Simulation summary

With r²SCAN, we obtain for the Ti_Cu-B_i pair in Cu [Fm-3m, no. 225] (periodic simulation cell of 108 sites) (remark: not checked against measurements; the lone B has another site of nearly the same energy; only an order of magnitude, with no vibrational entropy) a log10 of the equilibrium pairing constant (the pairs' concentration over the product of the lone atoms', all per host atom, in dilute solution at 100 °C) of 4.5 and a log10 of the equilibrium pairing constant (the pairs' concentration over the product of the lone atoms', all per host atom, in dilute solution at 400 °C) of 2.9.